[a dielectric-dependent hybrid with spin–orbit coupling] β-Al0.25In0.5Ga1.25O3/β-Ga0.75Al1.25O3 heterojunction (substrate: β-Ga2O3(010)) (remark: this method failed a lab check: barrier for holes): valence band lineup (β-Al0.25In0.5Ga1.25O3 measured from β-Ga0.75Al1.25O3) = 0.212 eV